{"formula": "V_O near the SiO2/GaN interface on the polar faces of GaN", "case": "4.1 Å into the amorphous SiO2 from interface 2, the N face, (000-1), of GaN against SiO2, at a site bonded to 2 Si", "xc": "HISS", "remark": "one site in one model; the same calculation in HSE06 missed its lab check", "defect transition level (+2/0) above EV of GaN [eV]": 1.39}
{"formula": "oxygen vacancy near the Al2O3/GaN(0001) interface", "case": "3.1 Å into the amorphous Al2O3 from interface 1, the Ga face, (0001), of GaN against Al2O3, at a site bonded to 3 Al", "xc": "TASK", "remark": "one site in one model; a metastable level in HSE06; not converged with the cell's size; a lower structure may be missing; the same calculation in HSE06 missed its lab check", "defect transition level (+2/+1) above EV of GaN [eV]": 2.83}